Simulation summary

crystal & space group & system & method & remark & result \\
\hline
α-cristobalite SiO2(101) with 4.9 single silanols per nm² & - & etch step (*O)2SiCl2 + HCl(g) → (*O)SiCl3 + *OH (HCl breaking the Si-O back bond; once the site has reacted with 1 HCl), 1.63 nm² cell & HSE06-D3(BJ)//r²SCAN+rVV10 with a CCSD(T) cluster correction & r2SCAN+rVV10 missed its lab check on barriers & reaction barrier measured from the adsorbed initial state 2.04 eV; transition state energy E$_{TS}$ referenced to the free reactants 1.61 eV; backward activation energy E$_{a}$,b 0.78 eV \\
2H-WSe$_{2}$ & - & Mo interstitial (Mo$_{i}$), chemical potentials referenced to the elemental phases & HSE06 hybrid DFT & a lower state may be missing; a hybrid suits this metal reservoir poorly; not checked against measurements & formation energy with the Fermi level at midgap 4.68 eV; equilibrium charge state for a mid-gap Fermi level 1 e; ΔE$_{f}$(q = +3) with the Fermi energy at the VBM 3.44 eV; ΔE$_{f}$(q = +2) with the Fermi energy at the VBM 3.45 eV; ΔE$_{f}$(q = +1) with the Fermi energy at the VBM 3.92 eV; ΔE$_{f}$(q = 0) with the Fermi energy at the VBM 5.16 eV \\
Ge(100)-2×1 saturated with one SH and one H per dimer (SH groups aligned on one side of the row) & - & band of the S-H stretch of SH bonded to Ge (one mode per cell), supercell cross-section 1.3 nm² & rev-vdW-DF2 & not checked against measurements & IR intensity per cell with the field normal to the surface 0.0 km/mol \\
amorphous In-Ga-Zn oxide (In:Ga:Zn = 4:1:1) & - & O atom (bonded to 4 In; 2.68 Å from the defect) at an O vacancy (charge 0; the missing O was bonded to 4 In; nearest metals In at 2.0 Å, In at 2.1 Å, In at 2.5 Å, In at 2.7 Å and Ga at 3.4 Å) & r2SCAN meta-GGA & such values missed their lab check; a learned potential made the glass & ¹⁷O quadrupole coupling constant (C_Q) -3.19 MHz; asymmetry η$_{Q}$ of the quadrupole coupling tensor 0.54 \\
fluorinated m-HfO$_{2}$($\bar{1}$11) at a coverage of 18.3 F atoms nm⁻² & - & Cl atom (bonded to Mo; one of 4 alike) of intact adsorbed MoOCl4, coverage 0.76 × 10¹⁴ cm⁻² & PBEsol ΔSCF on r²SCAN+rVV10 geometries & not checked against measurements; the surface is metastable, as it has a lower form & chemical shift ΔE$_{b}$ of the chlorine 2p3/2 binding energy relative to chlorine bonded to molybdenum in MoOCl$_{4}$ vapour -1.21 eV \\
amorphous In-Ga-O with In:Ga = 1:1 & - & O atom (bonded to 3 In and 1 Ga; 2.43 Å from the defect) at interstitial H (charge +1; as a hydroxyl; nearest metals In at 2.4 Å, Ga at 2.4 Å, Ga at 2.5 Å, In at 2.6 Å and In at 3.8 Å) & LAK on r²SCAN geometries & such values missed their lab check; a learned potential made the glass & ¹⁷O quadrupole coupling constant (C_Q) 3.23 MHz \\
CoSi & P213 & Br trapped at a vacancy of Si & RPBE on rescaled r²SCAN geometries & not checked against measurements; the small cell strains the interstitial, raising its energy & log₁₀ c$_{v}$ for 50% Br trapping at 100 °C (c$_{v}$ in vacancies per host atom) -100.0; log₁₀ c$_{v}$ for 50% Br trapping at 400 °C (c$_{v}$ in vacancies per host atom) -55.5; log₁₀ c$_{v}$ for 50% Br trapping at 800 °C (c$_{v}$ in vacancies per host atom) -34.8 \\
CoSi$_{2}$ & No. 225 & H at a vacancy trap on the Si sublattice & r²SCAN+rVV10 on rescaled r²SCAN geometries & not checked against measurements & log₁₀ c$_{v}$ for 50% H trapping at 100 °C (c$_{v}$ in vacancies per host atom) -13.6; log₁₀ c$_{v}$ for 50% H trapping at 400 °C (c$_{v}$ in vacancies per host atom) -7.7; log₁₀ c$_{v}$ for 50% H trapping at 800 °C (c$_{v}$ in vacancies per host atom) -5.0 \\
amorphous In-Ga-Zn oxide (In:Ga:Zn = 5:1:6) & - & metal with a share of the trapped electrons at interstitial H (charge -1; with two electrons trapped on metals) & LAK on r²SCAN geometries & such values missed their lab check, which had only other elements; a learned potential made the glass; most sites may ionize in a larger cell; some sites aren't minima in HSE06; most sites include a lasting rearrangement of the glass; most sites are probably less stable than at charge +1 & average absolute ¹¹⁵In quadrupole coupling constant C_Q for the 6 sites where In is bonded to 5 O 285 MHz \\
rutile (TiO$_{2}$) & - & Sn at the Ti position (Sn$_{Ti}$) & HSE06 hybrid DFT & a charge may not be stable; a further charge may be stable & most positive stable charge state 1 e \\
H-covered GaN(0001) & - & reaction SiH2Cl2(g) + H* → SiH2Cl* + HCl(g) (exchange with a surface group; the molecule's Cl atom bonds to the surface group's H atom, and the rest of the molecule stays on the surface) at a surface Ga atom, H on three top atoms in four, 1.05 nm² cell & ωB97M-V//r²SCAN+rVV10 & not checked against measurements & activation barrier relative to an intermediate 1.32 eV; relative energy of the transition state (zero = separated reactants) 0.38 eV; E$_{a}$,rev (from an intermediate) 0.74 eV; overall kinetic barrier for reaction and desorption (largest cumulative climb between any state and a later one) 1.62 eV \\
cassiterite (SnO$_{2}$) & - & Co at the Sn position (Co$_{Sn}$), spin state with total moment 2 μB for defect charge +1 and 1 μB for defect charge 0 & HSE06 hybrid DFT & the spin is unsure & configuration coordinate displacement ΔQ for the +1/0 transition 1.34 amu^½ Å; largest shift in atomic position between the relaxed +1 and 0 charge states 0.04 Å \\
GaP & - & Si at the Ga position paired with N at the P position (Si$_{Ga}$–N$_{P}$), charge 0, spin 1/2, about Cs symmetry, nucleus: Ga with 4 P at 2.36 to 2.38 Å, 7.37 Å from the atom with the most spin, mean of 2 alike & PBEsol on HSE06 geometries & probably depends on the cell's size & atomic spin population (Voronoi partitioning) 0.016 electrons \\
bare Ni(111) & - & ordered monolayer of the carboxylic acid C13H23F3O2 (R-COOH → RCOO* + ½ H2, R = 12,12,12-trifluorododecyl), 3.21 molecules per nm², 1 per cell & r²SCAN+rVV10 on rev-vdW-DF2 geometries & not checked against measurements; uncertain by about 0.2 μB & change in spin moment of the ferromagnetic slab upon adsorption 0.2 μB per molecule \\
α-Al$_{2}$O$_{3}$ & - & Co interstitial (Co$_{i}$), charge +2, spin 3/2, about Ci symmetry, nucleus: Al with 6 O at 1.83 to 2.03 Å, 3.69 Å from the atom with the most spin, mean of 2 alike & PBEsol on HSE06 geometries & - & ²⁷Al quadrupolar coupling constant 2.56 MHz; atomic spin population (Voronoi partitioning) 0.004 electrons \\
a bilayer of MoSSe (S-Mo-Se from the bottom) on MoSSe (Se-Mo-S from the bottom) in AbA BcB stacking & - & at +2% biaxial strain, sites lettered from the bottom, anions in capitals & rev-vdW-DF2 & not checked against measurements & potential step (top vacuum minus bottom vacuum) -80.8 mV; ω$_{shear}$ (rigid layers) 20.7 cm^-1; rigid-layer breathing mode frequency 34.5 cm^-1; energy splitting of the two highest occupied bands at K 84 meV; average electrostatic potential at the top-layer atoms relative to the bottom-layer atoms -79.5 mV \\
amorphous In-Zn oxide (In:Zn = 1:2) & - & O atom (of those within 4 Å) whose 1s level changes most at an O vacancy holding two H (charge 0) & HSE06 on r²SCAN geometries & such values missed their lab check; a learned potential made the glass; some sites include a lasting rearrangement of the glass & average absolute ¹⁷O quadrupole coupling constant C_Q for 8 sites 3.79 MHz; minimum magnitude of the ¹⁷O quadrupolar coupling constant C_Q over 8 sites 1.64 MHz; unsigned ¹⁷O QCC (C_Q), max. over 8 sites 6.01 MHz; ¹⁷O NQCC (C_Q) magnitude scatter (1σ, N = 8 sites) 1.38 MHz; mean absolute ¹⁷O NQCC (C_Q) for the 3 sites with a first coordination shell of 2 In and 1 Zn 4.49 MHz; mean absolute ¹⁷O NQCC (C_Q) for the 3 sites with a first coordination shell of 2 In and 2 Zn 2.95 MHz \\
zinc-blende ZnSe & F-43m & interstitial Se, in its lowest form at each charge & r2SCAN meta-GGA & not checked against measurements & relaxation volume for q = +1, E$_{F}$ at the VBM 33.0 Å³; relaxation volume for q = +1, E$_{F}$ at the CBM 43.6 Å³; lowest (most negative or least positive) strain derivative of the formation energy among defect orientations, (001) biaxial tension, charge state +1, Fermi level at the valence band maximum -167 meV/%; upper bound over defect orientations of the formation energy change per unit tensile biaxial strain in the (001) plane, charge +1, Fermi level at VBM -72 meV/%; strain derivative of the defect formation energy for uniaxial stress along [110] (tensile strain positive), charge state +1, E$_{F}$ at the VBM, minimum over defect orientations -93 meV/%; max. dE_f/dε over orientations (uniaxial stress ∥ [110], tensile ε > 0, q = +1, E$_{F}$ = E$_{VBM}$) -29 meV/% \\
isolated Sr atom dissolved in sp²-bonded a-BN & - & charge state +2, averaged over cells & PBEsol on r²SCAN geometries & not checked against measurements; the glass is a bond-switching model; the glass settles at the lowest site, which raises the barrier & diffusion barrier for 10 Å of travel starting at the global-minimum site 2.64 eV \\
AlN, layered hexagonal, buckling suppressed by constraint, cation-site dopants Ca (16.7%) and Hf (16.7%) & - & wz (0001) in-plane lattice, ε$_{∥}$ = +3%, 1 SQS, Al$_{32}$Ca$_{8}$Hf$_{8}$N$_{48}$ & r²SCAN+rVV10 & - & cell volume divided by the number of cation sites 22.45 Å³; c/a ratio 1.322; mean in-plane stress (tensile positive) -8.7 GPa \\
monoclinic ZrO$_{2}$ & - & Ta at the Zr position paired with Cl at the O position (Ta$_{Zr}$–Cl$_{O}$), charge -1, spin 1/2, on the O site with 3 Zr at a mean 2.09 Å, about C1 symmetry, nucleus: Zr with 7 O at 2.07 to 2.30 Å, 3.39 Å from the atom with the most spin & DD-PBE0 on HSE06 geometries & hardly checked against measurements for such a metal; this charge is never the stable one; the isotropic part lacks core polarization & axial hyperfine parameter b of ⁹¹Zr (defined by A∥ = a + 2b) 0.60 MHz \\
reaction Zr(CH3CH(CH2)CH3)Cp2Cl* → ZrCp2Cl* + CH3CH(CH2)CH3* on Al-terminated D023-ZrAl3(110) & - & - & optB88-vdW//rev-vdW-DF2 & this method puts whole depositions too far uphill & reaction energy with each species adsorbed separately -0.72 eV \\
reaction Ti(HN(CH3)2)CpN* → TiCpN* + HN(CH3)2* on N/Ti-terminated TiN(100) & - & - & optB88-vdW//rev-vdW-DF2 & the same calculation in rev-vdW-DF2 missed its lab check & activation energy from the adsorbed reactant 1.04 eV \\
isolated ZnO(0001) slab of 6 cation planes built from the P6_3mc wurtzite phase & - & 2 by 2 cell, the positive face taking up 3 Cl⁻ and the negative face the same number of H⁺ for every 36 Å² & r²SCAN+rVV10 & not checked against measurements & mean bond length of oxygen with 3 cation neighbours on the negatively polarised face 1.91 Å; average net Bader charge of O with 3 cation neighbors at the P− surface -1.26 e; mean length of the bonds from OH to its 3 coordinating metal ions at the negative polar termination 2.05 Å; mean Bader charge on OH bonded to 3 cations at the negative polar face -0.72 e \\
IrAl$_{3}$ & No. 194 & complex of one Al atom on an Ir site and one Ir vacancy & r2SCAN meta-GGA & this method missed its lab check on diffusion in compounds; its lowest form is Al vacancy plus 2 × Al on Ir's site; a lower path may exist; may depend on the cell's size; may not be converged with the cell's size; the crystal distorts easily, so it may depend on the cell & activation energy for migration within the ab plane 4.11 eV; migration energy in the basal plane, referenced to the lowest-energy metastable state on the migration path 3.29 eV; energy of the saddle point for in-plane (basal) diffusion above the unreconstructed defect configuration 3.68 eV; E$_{m}$ along c 4.11 eV; activation energy for c-axis migration, measured from the lowest-lying metastable configuration on the path 3.29 eV; activated-state energy for defect transport in the c direction, measured from the unreconstructed structure 3.68 eV \\
thermal ALD of Rh on Rh(100) from Rh(CH2CHCH2)3, then H2O & - & doses: 10 Pa for 2 s then 100 Pa for 10 s, with 5 s purges & a mean-field microkinetic model on r²SCAN+rVV10//rev-vdW-DF2 (worse than guessing on published processes) & this model missed its lab check; the precursor already loosens a ligand as it lands; the model has no sink for the precursor's carbon, so any that stays limits growth; saturation is unsure, as dense layers rebuild the surface; self-limited growth & net GPC (Rh, 300 °C) 1.2 atoms/nm²; net GPC (Rh, 400 °C) 1.5 atoms/nm² \\
surface Al(CH$_{3}$)$_{2}$Cl splitting into Al(CH$_{3}$)Cl and CH$_{3}$, all adsorbed, on Al/Co-terminated CoAl(110) precovered with 6.6 CO per nm² & - & cell cross-section 0.91 nm^2 & RPBE//rev-vdW-DF2 & the saddle has no imaginary mode on a rigid slab; the layer rearranges into a higher form than its reference, and a lower one may exist; it binds differently on the clean surface & TS energy shift, covered minus clean surface, gas-referenced 1.27 eV \\
amorphous indium gallium zinc oxide with an atomic ratio of In:Ga:Zn = 3:1:2 & - & O atom (bonded to 1 Ga and 2 Zn; 3.49 Å from the defect) at interstitial H (charge -1; as H on metal; nearest metals Ga at 1.7 Å, In at 1.9 Å, In at 2.3 Å, Zn at 3.2 Å and Ga at 3.5 Å) & LAK on r²SCAN geometries & such values missed their lab check; a learned potential made the glass; usually not the lowest form at this charge & ¹⁷O quadrupole coupling constant (C_Q) 3.89 MHz \\
Si$_{2}$H$_{6}$* + Br* → SiH$_{3}$SiH$_{2}$* + HBr* on TaSi$_{2}$(10$\bar{1}$2) (Si termination, precovered with 7.9 Br per nm²) & - & cell cross-section 1.53 nm^2 & r²SCAN+rVV10//rev-vdW-DF2 & the same calculation in rev-vdW-DF2 missed its lab check on clean surfaces' barriers; the layer has a lower arrangement that the search missed; the barrier may be too high, as the path starts above the reactants' lowest state; the surface itself rearranges; the layer rearranges into a higher form than its reference, and a lower one may exist; may include a further rebuilding of the surface; the clean surface was searched harder than the layer; it binds differently on the clean surface & TS energy shift, covered minus clean surface, gas-referenced 3.17 eV \\
aqueous cleavage of the Al-O bond of [Al(OH)3-OSi(OH)3]⁻ (a cluster model of a silicate of Al) by H2O2 (keeping its O-O bond) & - & 3 additional explicit waters, etchant concentration 1 mol/L, via initial coordination of the entering group to the metal & PBE0-D3(BJ)/SMD//B3LYP-D4 & this method missed its lab check; the change with temperature is unreliable; the metal has fewer neighbors than in many solids, so may react far more easily than its film; the metal may hold too few waters; ωB97M-V's barriers on metals are below measured ones; forms with a further bridge, which can be much lower, were left out & log10 of the reaction rate per bond in 1/s from the Eyring equation at 80 °C with 1 M etchant 1.8 \\
saddle-point configuration for an inward F hop at the Si-terminated ZrSi$_{2}$(021) surface & - & axes c < a < b, 1.6 F atoms/nm², between its most stable site on the surface and that up to 2.58 Å deep & rev-vdW-DF2 & - & lower of the two F vibrational frequencies perpendicular to the path (host atoms fixed) 305 cm^-1; frozen-host vibration frequency of the fluorine atom for the harder of its two modes transverse to the path 327 cm^-1 \\
P_In defect near the interface between Al$_{2}$O$_{3}$ and In-terminated InP(001) & - & 0.9 Å into the InP from interface 1, the upper cation-terminated (001) face of InP against Al2O3, at a site bonded to 2 O + 2 P, Fermi level at the VBM of InP, against black P and tetragonal In & HISS & one site in one model; a hybrid's energy for a metal is a doubtful reference; not checked against measurements & defect formation energy in charge state +2 -1.74 eV \\